According to DFT-PBEsol, the band of the Hf-O stretch of OH bonded to Hf (mixed with the bend of OH bonded to Hf; one mode per cell) at the reacting site before the step O-HfCl(OH)2* + H2O → O-Hf(OH)3* + HCl (earlier: HfCl4 binds at O-H and loses Cl as HCl, then H2O replaces the grafted group's Cl with OH, releasing HCl (twice)) on α-cristobalite SiO2(101) surface with 4.9 single silanol groups per nm² (cell area 1.6 nm²) has a mean length of the stretching bonds of 1.976 Å.